Computed values

Ba3As2P4N8O6 (P-1), -2.4% uniaxial strain along [001] by r²SCAN -> strain energy per atom 4.062 meV/atom, uniaxial stress σ (positive in tension) -3.936 GPa
lead niobate (#12), -3% equibiaxial strain in (001) by r²SCAN -> strain energy per atom 16.16 meV/atom, ⟨σ∥⟩ (tension positive) -5.769 GPa
Nb₈Ag intermetallic (#139), +0.5% equibiaxial strain in (001) by PET-OMat-S (machine-learned potential) -> strain energy per atom 0.553 meV/atom, ⟨σ∥⟩ (tension positive) 0.959 GPa
GaAl₆P₄As₃ (#160), +2% equibiaxial strain in (11-20) by PET-OMat-S (machine-learned potential) -> strain energy per atom 8.321 meV/atom, ⟨σ∥⟩ (tension positive) 3.018 GPa
ordered Sc₀.₂₅In₀.₂₅Ga₀.₅N (#166), -1.2% equibiaxial strain in (0001) by r²SCAN -> strain energy per atom 5.220 meV/atom, ⟨σ∥⟩ (tension positive) -6.377 GPa
ordered BeTe₀.₇₅Se₀.₂₅ (#38), +1% equibiaxial strain in (010) by AM05 -> strain energy per atom 1.321 meV/atom, ⟨σ∥⟩ (tension positive) 0.986 GPa
LaAg₂Al₂ intermetallic (#139), -0.75% equibiaxial strain in (110) by PET-MAD-S 1.6 (machine-learned potential) (remark: doubtful: it relaxed to a cell whose proportions differ from the given one's by over 8%) -> strain energy per atom 0.994 meV/atom, ⟨σ∥⟩ (tension positive) -0.906 GPa
WMo3Te8 (Imm2), -1.5% biaxial strain in the (010) plane by r2SCAN+rVV10 -> strain energy per atom 5.786 meV/atom, ⟨σ∥⟩ (tension positive) -2.463 GPa
Ta (Im-3m), +4.5% shear strain between [110] and [001] by PBEsol (remark: doubtful) -> strain energy per atom 9.341 meV/atom
potassium cadmium tin sulfide K₂CdSnS₄ (#121), +1% equibiaxial strain in (110) by r²SCAN -> strain energy per atom 1.035 meV/atom, ⟨σ∥⟩ (tension positive) 0.637 GPa
ordered Hf₀.₂₅Zr₀.₅Ti₀.₂₅O₂ (#111), -0.5% equibiaxial strain in (100) by PBEsol -> strain energy per atom 0.741 meV/atom, ⟨σ∥⟩ (tension positive) -2.234 GPa
ilmenite-type LiNbO3 (R-3), +4.5% shear strain between [1-100] and [11-20] by rev-vdW-DF2 -> strain energy per atom 4.019 meV/atom, σ_shear 2.467 GPa
SiO2 (P21/c), -2.4% biaxial strain in the (001) plane, other dimensions held by PBEsol -> strain energy per atom 0.274 meV/atom, ⟨σ∥⟩ (tension positive) -0.896 GPa
aluminium tetraoxycarbide (#36), +1% equibiaxial strain in (001) by r2SCAN+D3(BJ)-ATM -> strain energy per atom 1.970 meV/atom, ⟨σ∥⟩ (tension positive) 2.551 GPa
Si5CGe4 (I-4m2), +1.2% shear strain between [110] and [001] by GFN1-xTB (tight binding) -> strain energy per atom 0.484 meV/atom, σ_shear 0.640 GPa
gold niobium telluride Au₃NbTe₄ (#215), -3% biaxial (110) strain at constant perpendicular cell length by PET-MAD-S 1.6+D3(BJ) (machine-learned potential) -> strain energy per atom 15.68 meV/atom, ⟨σ∥⟩ (tension positive) -3.109 GPa
ordered AgSn₀.₅Ge₀.₅Br₃ (#146), -3% strain applied along the [0001] axis by r²SCAN -> strain energy per atom 0.860 meV/atom, uniaxial stress σ (positive in tension) -0.282 GPa
V3Mo5 (P4/mmm), -1.5% biaxial strain in the (001) plane, other dimensions held by SevenNet-0 (machine-learned potential) -> strain energy per atom 11.12 meV/atom, ⟨σ∥⟩ (tension positive) -8.272 GPa
SnSi3Ge6 (Cm), +1.12% shear strain between [010] and [100] by SevenNet-0 (machine-learned potential) -> strain energy per atom 0.184 meV/atom, σ_shear 0.221 GPa
LiZrPtGa intermetallic (#216), +3% equibiaxial strain in (001) by PBEsol -> strain energy per atom 14.41 meV/atom, ⟨σ∥⟩ (tension positive) 5.038 GPa
Sc₂SSe₂ (#71), +3% biaxial (001) strain at constant perpendicular cell length by MS0 -> strain energy per atom 19.09 meV/atom, ⟨σ∥⟩ (tension positive) 4.516 GPa
B2NP (I-42d), -2.4% biaxial strain in the (001) plane by SevenNet-l3i5 (machine-learned potential) -> strain energy per atom 13.24 meV/atom, ⟨σ∥⟩ (tension positive) -10.55 GPa
beryllium cadmium zinc sulfide BeCdZn₂S₄ (#160), +3% biaxial (0001) strain at constant perpendicular cell length by MACE-MPA-0 (machine-learned potential) -> strain energy per atom 16.05 meV/atom, ⟨σ∥⟩ (tension positive) 3.985 GPa
MgTl₂SiTe₄ (#121), -1.5% strain applied along the [100] axis by PBEsol -> strain energy per atom 0.604 meV/atom, uniaxial stress σ (positive in tension) -0.433 GPa